First-principles data

Calculations on germanium and tin co-doped tetragonal-phase ZrO₂ (P42/nmc), at 3.12% and 3.12% of cation sites, respectively (stress-free, one quasi-random Zr30GeSnO64 cell) with r²SCAN (remark: not checked against measurements) yield a one third of the trace of the optical dielectric tensor of 5.02.
With PBEsol on r²SCAN geometries, we obtain for vacancy-mediated migration of Al in HfC [Fm3̄m] (on C's site, paired with a vacancy of C, rich limits set by the pure elements or spontaneous vacancies, ignoring other compounds) (remark: the same calculation in r2SCAN missed its lab check; diffusion in real samples may be far faster) a Q with thermal equilibrium vacancies (Hf-rich limit) of 2.81 eV and a Q with thermal equilibrium vacancies (C-rich limit) of 4.02 eV.
Calculations on [Rh(H₂O)₆]³⁺ + C₃H₄N₂ ⇌ [Rh(C₃H₄N₂)(H₂O)₅]³⁺ + H₂O in water (ligand, in any protonation state: imidazole) with ωB97M-V/C-PCM//B3LYP-D4 with no outer waters (remark: the same calculation in ωB97M-V/SMD missed its lab check) yield a decadic logarithm of the complexation constant at 25 °C of 16.6.
Calculations on the reaction Ti(N(CH3)2)3(Cp)* → Ti(cyclo[CCHCHCHCH])(N(CH3)2)3* + H* on Si-terminated C54-TiSi2(111) precovered with 7.7 CH3 per nm² (1.82 nm² cell) with optB88-vdW//rev-vdW-DF2 (remark: the same calculation in rev-vdW-DF2 missed its lab check on clean surfaces' barriers; the barrier may be too high, as the path starts above the reactants' lowest state; the surface itself rearranges; the layer rearranges into a higher form than its reference, and a lower one may exist) yield a TS energy vs. gas-phase reactant of 2.17 eV.
With r²SCAN ΔSCF, we obtain for an N atom (bonded to 5 Ti at 1.96 to 2.11 Å; 2.2 Å from the defect's centre; 1.1 Å into the electrode from the electrode's outer plane that the polarization points towards) at a Ti vacancy (2.3 Å into the electrode from the electrode's outer plane that the polarization points towards) in a stack of TiN(111)/orthorhombic Hf₀.₅Zr₀.₅O₂/TiN(111) stack with 5.6 additional O atoms per nm² (remark: atoms' shifts narrowly missed their lab check; one small model of the interface; the oxide has a head-to-head domain wall) a Fermi-level-referenced N 1s binding energy (calibrated with one measured line) of 397.09 eV and an EB(N 1s) − mean EB(N 1s, defect-free electrode interior) of 0.12 eV.
Calculations on one impact of a neutral 50 eV Ar atom on (2×1)-O phase on Mo(110), with half a monolayer of O in threefold hollow sites (incident along the normal, aimed at a point 0.1 Å from the highest atom, which is O, on a line that passes 0.10 Å from O 1.1 Å above the top and 1.65 Å from Mo at the top, slab at 0 K, depths below the host's highest atom, negative above it) with r²SCAN molecular dynamics (remark: one trajectory, not a mean) yield a projectile depth at 0.8 fs of -4.44 angstrom, a projectile depth at 5 fs of -3.79 angstrom, a projectile depth at 9.2 fs of -3.14 angstrom, a projectile depth at 13.6 fs of -2.49 angstrom, a projectile depth at 17.7 fs of -1.99 angstrom and a projectile depth at 20 fs of -1.77 angstrom.
Calculations on a Cl atom occupying a S lattice site neighboring a H interstitial defect in 2H-WS₂ (2H polytype, at the measured lattice, charge 0, Cs symmetry, local vibrational mode: the 6th highest of 6, mostly of atoms other than the defect's H, in a phonon gap) with r²SCAN yield a kinetic energy fraction of the mode localized on a Cl neighbor at 1.85 Å from the defect H of 0.75.
With GGA-PBEsol, we obtain for Pd 5-atom cluster supported on TiN(111) with a complete F layer occupying the next layer of N sites (lowest form found, unreacted with the surface) (remark: the same calculation in r2SCAN+rVV10 missed its lab check; rests on an intact structure that is metastable against reacting with the surface; an idealized termination) a −E_form per atom of the adsorbed cluster, relative to isolated adatoms (positive = stable) of 1.13 eV, a detachment energy of one atom to an isolated adatom of 1.58 eV, a formation energy per metal atom (reference: bulk metal) of 2.32 eV and an Eb/n relative to isolated gas-phase atoms (positive = bound) of 2.12 eV.
Calculations on a Zn atom occupying a Ga lattice site neighboring a Ga interstitial in monoclinic Ga₂O₃ (charge +2, on the Ga site with 4 O at 1.84 to 1.87 Å) with r²SCAN yield an atoms-in-molecules (AIM) charge of one gallium atom 1.3 Å from the defect's center of 1.89 e, an atoms-in-molecules (AIM) charge of one oxygen atom 1.5 Å from the defect's center of -1.27 e, a 2-atom average of the O net atomic charge (Bader) at 2.1 Å from the defect center of -1.29 e, an atoms-in-molecules (AIM) charge of one oxygen atom 2.2 Å from the defect's center of -1.28 e, an atoms-in-molecules (AIM) charge of one gallium atom 3.0 Å from the defect's center of 1.92 e and a 2-atom average of the O net atomic charge (Bader) at 3.1 Å from the defect center of -1.30 e.
With r²SCAN+rVV10, we obtain for the reaction HI(g) → I(surface) + 1/2 H2(g) on I/Rh(100) with 13.9 I atoms nm⁻² adsorbed on the originally clean surface (1.15 nm² cell) (remark: this method missed its lab check; a rebuilt layer, which a real surface needn't reach; its electronic state is in doubt; r2SCAN+rVV10's magnetism here may be an artefact) a mean ΔE_rxn from zero up to this coverage of -1.40 eV.
Calculations on an ordered monolayer of the thiol C10H5F17S (R-SH → RS* + ½ H2, R = 1H,1H,2H,2H-perfluorodecyl) on clean Pd(111) (3.05 molecules per nm², 1 per cell) with optB88-vdW on rev-vdW-DF2 geometries (remark: this kind of calculation missed its lab check; r2SCAN+rVV10's magnetism here may be an artefact; such changes were mostly too negative; noisy by about 0.05 eV) yield a WF shift vs. uncoated substrate of 0.06 eV.
With G0W0@ωB97X-D3(BJ)//ωB97X-D3(BJ), we obtain for gaseous ReBr3 (name: rhenium tribromide) (remark: not checked against measurements) an ionization energy of occupied level 13, counted from the highest, degenerate levels grouped of 12.4 eV, an ionization energy of occupied level 14, counted from the highest, degenerate levels grouped of 12.7 eV, an ionization energy of occupied level 15, counted from the highest, degenerate levels grouped of 12.9 eV, an ionization energy of occupied level 16, counted from the highest, degenerate levels grouped of 13.3 eV, an ionization energy of occupied level 17, counted from the highest, degenerate levels grouped of 13.6 eV and an ionization energy of occupied level 18, counted from the highest, degenerate levels grouped of 14.1 eV.
With transition-state theory on r²SCAN+rVV10, we obtain for the etch step (*O)2SiCl2 + Cl2(g) → (*O)SiCl3 + *OCl (Cl2 breaking the Si-O back bond; once the site has reacted with 1 HCl) on (101)-oriented SiO₂ in the alpha-cristobalite phase with 4.9 surface Cl atoms per nm² (1.63 nm² cell) (remark: this method missed its lab check on barriers; a lower path may exist) a log10(r/s⁻¹) for barrier crossing per vacant site from the gas at 1 Torr and 25 °C of -38.8, a log10(r/s⁻¹) for barrier crossing per vacant site from the gas at 1 Torr and 250 °C of -21.3, a log10(r/s⁻¹) for barrier crossing per vacant site from the gas at 1 Torr and 600 °C of -11.9, a log base 10 of the per-second reaction rate constant of the adsorbed species at 25 °C of -33.3, a log base 10 of the per-second reaction rate constant of the adsorbed species at 250 °C of -14.1 and a log base 10 of the per-second reaction rate constant of the adsorbed species at 600 °C of -3.9.
Calculations on Ar trapped at a vacancy of Rh in RhSi [Pnma] (Ar next to 3 Rh and 5 Si, host Si displaced off the lattice sites) with RPBE on rescaled r²SCAN geometries (remark: not checked against measurements; the small cell strains the interstitial, raising its energy) yield an Eb of interstitial Ar to the vacancy (no ZPE, Eb > 0 for attraction) of 3.48 eV and an Ar–vacancy binding energy (relative to interstitial Ar, positive for attraction, with r2SCAN ZPE correction) of 3.48 eV.
With r²SCAN, we obtain for RuSi [Pm3̄m] (in biaxial tension in (110), equal strains in the plane, free along its normal) (remark: run without spin, though a magnetic state lies lower at the highest stress; past the first instability in r2SCAN) an out-of-plane strain at 6% biaxial strain of -4.9 %, an out-of-plane strain at 8% biaxial strain of -6.5 %, an out-of-plane strain at 10% biaxial strain of -8.2 %, an out-of-plane strain at 12% biaxial strain of -10.0 % and an out-of-plane strain at 14% biaxial strain of -12.0 %.
Calculations on Pt(MeCp)Me3 adsorbed on Ru(0001), with a quarter layer of O in hcp hollows (2×2) (coverage 0.99 per nm², intact) with rev-vdW-DF2 (remark: partly dissociated, with a bond stretched by over 18%) yield a shortest adsorbate–surface Pt–Ru distance of 2.59 angstrom.
With r²SCAN, we obtain for In on a lattice site neighboring a F interstitial defect in Ge (at the measured lattice, charge 0) (remark: such values missed their lab check; one k-point can split like atoms by about 0.3 eV) a defect-induced change in the 2p binding energy of one germanium atom 2.5 Å from the center of the defect (initial-state model, relative to the perfect crystal) of -0.54 eV, a defect-induced change in the 2p binding energy of one germanium atom 2.8 Å from the center of the defect (initial-state model, relative to the perfect crystal) of 0.45 eV, a Ge 2p core-electron binding energy shift ΔCEBE referenced to defect-free bulk (initial-state model, mean of 2 atoms at a distance of 3.0 Å from the defect centre) of -0.46 eV, a Ge 2p core-electron binding energy shift ΔCEBE referenced to defect-free bulk (initial-state model, mean of 2 atoms at a distance of 3.7 Å from the defect centre) of -0.01 eV, a Ge 2p core-electron binding energy shift ΔCEBE referenced to defect-free bulk (initial-state model, mean of 2 atoms at a distance of 3.9 Å from the defect centre) of -0.03 eV and a defect-induced change in the 2p binding energy of one germanium atom 4.0 Å from the center of the defect (initial-state model, relative to the perfect crystal) of 0.10 eV.
With rev-vdW-DF2 on r²SCAN+rVV10 geometries, we obtain for the reaction Si-Si + HBr → Si-Br + H-Si of one molecule with one Si-Si bond in hydrogenated amorphous silicon carbide (SiC:H) with 42% H (modelled as Si40C44H60) (at one 2.31 Å bond picked as typical, with the attacked Si bonded to 1 H, 2 C and 1 Si, and the leaving Si to 2 C and 2 Si at angles of 103°, 113° and 114° to the bond) (remark: barely checked against measurements; the glass is a bond-switching model; other bonds change too; probably about 0.2 eV too low, to judge by coupled cluster on molecules; the highest of 2 saddles) a transition-state energy relative to the gas-phase molecule and pristine glass of 1.70 eV and a ΔE‡ relative to the molecule's lowest minimum beside the bond of 1.26 eV.
With r²SCAN, we obtain for an F-treated OSi2≡Si dangling bond near the interface of the Hf₀.₅Zr₀.₅O₂/SiO₂ bilayer on Si(001) (0.5 Å into the Si from interface 4, the lower (001) face of Si against SiO2) (remark: one site in one model; shallow levels aren't counted; a lower structure may be missing) a q for all EF within the Si band gap of 0.00 e.
Calculations on a Ba atom occupying a Zr lattice site in baddeleyite (ZrO₂) (charge -1, spin 1/2, about C1 symmetry, nucleus: O with 1 O at 2.05 Å and 4 Zr at 2.14 to 2.74 Å, with the most spin) with HSE (remark: this charge is never the stable one) yield a p-orbital spin population in the atom's PAW sphere of 0.447 electrons.
Calculations on one impact of a neutral 25 eV He atom on (2×1)-reconstructed silicon (100) surface with one bromine atom bonded to each dimer atom (incident along the normal, aimed at a point 0.1 Å from the highest Si atom, on a line that passes 0.77 Å from Br 2.1 Å above the top and 0.10 Å from Si at the top, slab at 0 K, depths below the host's highest atom, negative above it) with r²SCAN molecular dynamics (remark: one trajectory, not a mean) yield a rise in potential energy 0.4 fs into the simulation of 0.02 eV, a rise in potential energy 2.2 fs into the simulation of 0.19 eV, a rise in potential energy 4.1 fs into the simulation of 1.59 eV, a rise in potential energy 6.2 fs into the simulation of 8.58 eV, a rise in potential energy 7.7 fs into the simulation of 14.27 eV and a rise in potential energy 8.8 fs into the simulation of 12.47 eV.
With optB88-vdW//rev-vdW-DF2, we obtain for the dissociation of adsorbed CH₃CH₂CH₂CH₂ into adsorbed CH₃CH₂CH₂CH and H on the Co/Si-terminated CoSi₂(110) surface (remark: the same calculation in rev-vdW-DF2 missed its lab check; the barrier may be too low, as DFT didn't follow the whole path) a forward activation barrier from the adsorbed reactant of 0.73 eV.
Calculations on the reaction [Mn(C₆H₆O₇)(H₂O)₃] + H₂O ⇌ [Mn(C₆H₅O₇)(H₂O)₄]⁻ + H⁺ in aqueous solution (ligand, in any protonation state: citrate) with PBE0-D3(BJ)/SMD//B3LYP-D4 with 12 explicit outer waters (remark: the same calculation in ωB97M-V/SMD missed its lab check; the method's mean absolute error on like measurements is 2.2 log units) yield a pK_a at 25 °C of 3.2.
Calculations on a Zn atom (bonded to 5 O; 3.37 Å from the defect) at interstitial H (charge +1; as a hydroxyl; nearest metals Zn at 2.5 Å, In at 2.6 Å, In at 2.6 Å, In at 3.3 Å and Zn at 3.4 Å) in a-In–Ga–Zn–O with cation ratio In:Ga:Zn = 4:1:1 with r²SCAN (remark: such values missed their lab check; a learned potential made the glass; the sign means little, as η is near 1) yield an electric quadrupole interaction constant C_Q(⁶⁷Zn) of 6.3 MHz and a quadrupolar asymmetry of 0.97.